{"compound": "the reaction cod* + O* → cyclo[CCH2CH2CHCHCH2CH2CH]* + OH* on Rh(100)", "system": "cod: 1,5-cyclooctadiene", "method": "rev-vdW-DF2", "remark": "not checked against measurements", "surface reaction energy ΔE, each adsorbate in its own cell [eV]": -0.40}
{"compound": "amorphous-phase Ta3N5", "system": "reaction Ta-N + H2S → Ta-SH + H-N of one molecule with one Ta-N bond, for one 2.06 Å Ta–N bond chosen for its low-energy transition state, attacked Ta coordinated by 6 N, leaving N by 3 Ta, Ta–N–Ta angles 100° and 144° to that bond", "method": "r²SCAN on r²SCAN+rVV10 geometries", "remark": "the same calculation in r2SCAN+rVV10 missed its lab check on reaction energies; a learned potential made the glass; other bonds change too; the search is unsure in glasses with a metal; the molecule falls apart with no barrier; includes a lasting rearrangement of the glass; the search may have missed a lower form", "reaction energy ΔE referenced to the isolated molecule and the bare glass, negative if favorable [eV]": 1.05}
{"compound": "splitting of SiBr2(CH3)2* into co-products SiBr2CH3* and CH3* on the (110) face of tungsten", "method": "RPBE//rev-vdW-DF2", "remark": "not checked against measurements", "surface reaction energy ΔE, each adsorbate in its own cell [eV]": -1.23}
{"compound": "the reaction C2H4* → 2 CH2* on Co/Si-terminated CoSi2(110)", "method": "rev-vdW-DF2", "remark": "not checked against measurements", "surface reaction energy ΔE, each adsorbate in its own cell [eV]": -0.17}
{"compound": "AlHCl2* → AlCl2* + H* on Co(0001)", "method": "optB88-vdW//rev-vdW-DF2", "remark": "this method puts whole depositions too far uphill; a bond is so stretched that an adsorbate may be little more than its pieces", "surface reaction energy ΔE, each adsorbate in its own cell [eV]": -0.56}
{"compound": "Ge(100)-(2×1), with one Br on each dimer atom", "system": "etch step (*Ge)2GeBr2 + Br(g) → (*Ge)GeBr3 + *Ge• (Br• breaking the Ge-Ge back bond; once the site has reacted with 1 Br2), 1.28 nm² cell", "method": "HSE06-D3(BJ)//r²SCAN+rVV10", "remark": "not checked against measurements; includes the strain of a crowded layer; one ligand starts as a bridge to another atom; other bonds change too; without the halogen atom's spin-orbit coupling", "ΔE_rxn (separated reactants → product) [eV]": -0.64, "ΔE (separated reactants → product, best site) [eV]": -1.46}
{"compound": "elementary step CH2CH(CH2)NH* + * → CH2CH(CH2)N* + H* on NiAl(100) with Al termination", "method": "rev-vdW-DF2", "remark": "not checked against measurements", "surface reaction energy ΔE, each adsorbate in its own cell [eV]": 0.30}
{"compound": "reaction ZrCp2Cl* → ZrCp2* + Cl* on Si-terminated ZrSi2(021) (axes c < a < b)", "method": "optB88-vdW//rev-vdW-DF2", "remark": "this method puts whole depositions too far uphill", "surface reaction energy ΔE, each adsorbate in its own cell [eV]": -0.32}
{"compound": "reaction Al(Me-amd)(C2H5)* → Al(Me-amd)* + C2H5* on Al/Cu-terminated θ-CuAl2(101)", "system": "Me-amd: N,N'-dimethylacetamidinate", "method": "optB88-vdW//rev-vdW-DF2", "remark": "this method puts whole depositions too far uphill", "surface reaction energy ΔE, each adsorbate in its own cell [eV]": 0.26}
{"compound": "formation of ScCl2* and Cl* from adsorbed ScCl3 on (010)-oriented ScSi with Sc/Si surface termination (Miller indices for c < a < b)", "method": "rev-vdW-DF2", "remark": "this method puts whole depositions too far uphill", "surface reaction energy ΔE, each adsorbate in its own cell [eV]": 0.64}
{"compound": "bond-breaking step that turns adsorbed Hf(NH)F3 into adsorbed Hf(NH)F2 plus fluorine adatom on Hf/N-terminated HfN(100)", "method": "r²SCAN+rVV10//rev-vdW-DF2", "remark": "this method puts whole depositions too far uphill", "surface reaction energy ΔE, each adsorbate in its own cell [eV]": 0.77}
{"compound": "the reaction Si3H8* → SiH3SiHSiH3* + H* on Si-terminated PtSi(011) (axes b < a < c) precovered with 15.8 Si per nm²", "system": "1.58 nm² cell", "method": "r²SCAN+rVV10//rev-vdW-DF2", "remark": "not checked against measurements; the surface itself rearranges; the layer rearranges into a lower form than its reference; an adsorbed state may be short-lived; the search may have missed a lower arrangement of the layer", "surface reaction energy ΔE, each adsorbate in its own cell [eV]": -1.34}
{"compound": "surface step SiH3CH3* → SiH2CH3* + H* on the Ni termination of δ-Ni2Si(100) (cell axes b < a < c) covered beforehand with 5.7 CO per nm²", "system": "surface cell area 1.05 nm²", "method": "RPBE//rev-vdW-DF2", "remark": "not checked against measurements; the layer rearranges into a higher form than its reference, and a lower one may exist", "surface reaction energy ΔE, each adsorbate in its own cell [eV]": 0.14}
{"compound": "Si(100)-(2×1), with one F on each dimer atom", "system": "etch step Cl(g) → Cl (on the site's own Si), with the surface's Si-Si parted (the first reaction of Cl• near the Si-Si dimer bond of (*Si)2(*SiF)SiF), 1.18 nm² cell", "method": "rev-vdW-DF2//r²SCAN+rVV10", "remark": "not checked against measurements; the path was followed in a higher electronic state; without the halogen atom's spin-orbit coupling", "ΔE_rxn (separated reactants → product) [eV]": -1.86}
{"compound": "3C-SiC(001)-2x1, H-covered except at the site", "system": "reaction SiH2Cl* + H* → SiH2* + HCl(g) (elimination from an adsorbed fragment; the group's Cl leaves with the other site's H, and its Si atom bonds to that site) at the two atoms of one dimer (Si-SiH2Cl and Si-H), 1.52 nm² surface cell", "method": "ωB97M-V//r²SCAN+rVV10", "remark": "not checked against measurements; other bonds change too", "ΔE to the non-interacting products (reaction energy) [eV]": 3.07, "surface reaction energy excluding product desorption [eV]": 2.84, "E_des (product) [eV]": 0.23}
{"compound": "cyclo[CH2CH2CHCHCH2CHCHCH]_ad + O_ad → cyclo[CCHCH2CH2CHCHCH2CH]_ad + OH_ad on the (111) surface of Pt", "method": "RPBE//rev-vdW-DF2", "remark": "not checked against measurements", "surface reaction energy ΔE, each adsorbate in its own cell [eV]": 0.05}
{"compound": "reaction Ni(tmeda)(C2H5)Cl* → Ni(tmeda)Cl* + C2H5* on Ni(111)", "system": "tmeda: tetramethylethylenediamine", "method": "RPBE//rev-vdW-DF2", "remark": "this method puts whole depositions too far uphill", "surface reaction energy ΔE, each adsorbate in its own cell [eV]": -1.06}
{"compound": "the reaction SiClI2* → SiI2* + Cl* on Si-terminated Mo5Si3(110)", "method": "r²SCAN+rVV10//rev-vdW-DF2", "remark": "not checked against measurements", "surface reaction energy ΔE, each adsorbate in its own cell [eV]": -0.90}
{"compound": "elementary step H2* → 2H* on Mo(110) in the presence of 1.8 CH2CHCHCH2* per nm²", "system": "surface cell area 1.12 nm²", "method": "RPBE//rev-vdW-DF2", "remark": "not checked against measurements; the layer has a lower arrangement that the search missed", "surface reaction energy ΔE, each adsorbate in its own cell [eV]": -1.02}
{"compound": "reaction HfCpCl3* + SiH3* → HfCpCl2* + SiH3Cl* on Si-terminated HfSi(210) (axes b < c < a)", "method": "rev-vdW-DF2", "remark": "this method puts whole depositions too far uphill", "surface reaction energy ΔE, each adsorbate in its own cell [eV]": 0.11}
{"compound": "reaction Mo(cyclo[CCHCHCHCH])(Cp)* → Mo(Cp)* + cyclo[CCHCHCHCH]* on Mo/Si-terminated tetragonal MoSi2(110)", "method": "rev-vdW-DF2", "remark": "this method puts whole depositions too far uphill; an adsorbate's ring lies on the surface, and has nearly left its metal", "surface reaction energy ΔE, each adsorbate in its own cell [eV]": 0.27}
{"compound": "dissociation of adsorbed Zr(C2H4)Br3 into adsorbed ZrBr3 and C2H4 on the Al-terminated (110) surface of D0₂₃ ZrAl3", "method": "RPBE//rev-vdW-DF2", "remark": "this method puts whole depositions too far uphill", "surface reaction energy ΔE, each adsorbate in its own cell [eV]": 0.28}
{"compound": "3/4-ML Cl-covered GaN(0001) (ML = one Cl per top Ga)", "system": "ligand transfer Cl* + Al(CH3)3 → CH3* + AlCl(CH3)2, which hands CH3 to a top Ga atom (originally bonded to 3 N and 2 Cl), 1.05 nm² surface cell", "method": "ωB97M-V//r²SCAN+rVV10", "remark": "not checked against measurements; other bonds change too; the polar slab has an unscreened field", "reaction energy at infinite separation of both reactants and products [eV]": -0.63, "reaction energy of the product desorption step [eV]": 0.54}
{"compound": "the reaction PH2* → PH* + H* on Al/Cu-terminated η2-CuAl(001) (axes b < c < a)", "method": "optB88-vdW//rev-vdW-DF2", "remark": "not checked against measurements", "surface reaction energy ΔE, each adsorbate in its own cell [eV]": -0.05}
{"compound": "OH-covered a-SiO2 with 4.1 OH sites per nm²", "system": "reaction O-H* + O-GeMe3* → (O)2GeMe2* + CH4 (later ligand exchange; following O-H* + GeMe4 → O-GeMe3* + CH4; the grafted Ge is bonded to one O of the surface), 1.45 nm² supercell", "method": "r²SCAN+rVV10", "remark": "not checked against measurements; one patch of a glass that a learned potential made", "E(separated products) − E(initial state) [eV]": -0.22, "surface reaction energy before desorption of the gaseous product [eV]": -0.35, "energy cost of releasing the product molecule from the surface into the gas phase [eV]": 0.12}
{"compound": "CHC(O)O* → CC(O)O* + H* on Ir(100)", "method": "RPBE//rev-vdW-DF2", "remark": "not checked against measurements", "surface reaction energy ΔE, each adsorbate in its own cell [eV]": 0.13}
{"compound": "otherwise clean GaP(110)", "system": "reaction C2H5* → H* + C2H4(g) (β-hydride elimination; the group's β H atom goes to a surface P atom that is bonded to its site) at two bonded surface atoms (Ga-C2H5 and bare P), 1.25 nm² cell", "method": "HSE06-D3(BJ)//r²SCAN+rVV10", "remark": "not checked against measurements", "ΔE to the non-interacting products (reaction energy) [eV]": 1.26, "surface reaction energy excluding product desorption [eV]": 0.64, "E_des (product) [eV]": 0.62}
{"compound": "surface reaction cyclo[C(CH3)(NCH3)N(CH3)SiH]* -> cyclo[C(CH3)(NCH3)N(CH3)Si]* + H* on mixed Ni–Si-terminated NiSi(010) (cell setting with b < a < c)", "method": "rev-vdW-DF2", "remark": "not checked against measurements; a bond is so stretched that an adsorbate may be little more than its pieces", "surface reaction energy ΔE, each adsorbate in its own cell [eV]": -0.17}
{"compound": "amorphous hydrogenated silicon with 10 at.% hydrogen content (simulated as H12Si108)", "system": "reaction Si-H + HBr → Si-Br + H2 of one molecule with one Si-H bond, at one representative 1.5 Å bond, attacked Si with bond lengths Si–H 1.50 Å and Si–Si 2.38, 2.39 and 2.41 Å, leaving H bonded to 1 Si", "method": "PBE0-D3(BJ) on r²SCAN+rVV10 geometries", "remark": "the same calculation in r2SCAN+rVV10 missed its lab check on reaction energies; a learned potential made the glass; some cells of the glass have a lower form", "E_products − E_reactants (free molecule and empty glass as reactants, byproduct removed to the gas phase) [eV]": -0.21}
{"compound": "otherwise clean InN(10-10)", "system": "reaction H* + H* → H2(g) (recombinative desorption) at two top atoms that face each other across a trough (In-H and N-H), 1.61 nm² cell", "method": "r²SCAN+rVV10", "remark": "not checked against measurements", "ΔE to the non-interacting products (reaction energy) [eV]": 1.63, "surface reaction energy excluding product desorption [eV]": 1.48, "E_des (product) [eV]": 0.15}
{"compound": "amorphous Si2N2O surface bearing 1.7 NH2 groups, 3.4 OH groups and 3.4 NH groups per square nanometer", "system": "etch step (*NH)2(*O)SiF + HF(g) + NH3(g) → (*NH)2SiF2 + *OH + NH3(g) (HF breaking the Si-O back bond, with NH3 as the proton's relay), initial-state bond distances at the Si site: 1.59 Å to F, 1.64 Å to O, 1.69 and 1.71 Å to N, with the 1.64 Å bond breaking, surface cell of 1.18 nm²", "method": "HSE06-D3(BJ)//r²SCAN+rVV10", "remark": "not checked against measurements; its edge-sharing tetrahedra may be unusually reactive; one patch of a glass that a learned potential made; one site of one small amorphous model; the surface is metastable, as it has a lower form", "energy of reaction for infinitely separated reactants and products [eV]": -0.70, "ΔE_rxn from isolated reactants to adsorbed products (before desorption) [eV]": -1.01, "energy required to desorb the volatile reaction product [eV]": 0.30}
{"compound": "otherwise bare Ge(001)-(2×1)", "system": "reaction F* + H* → HF(g) (recombinative desorption) at neighbouring atoms of two dimers in one row (Ge-F and Sn-H), 2.56 nm² surface cell", "method": "RPBE//r²SCAN+rVV10", "remark": "not checked against measurements", "ΔE to the non-interacting products (reaction energy) [eV]": 0.48, "surface reaction energy excluding product desorption [eV]": 0.46, "E_des (product) [eV]": 0.01}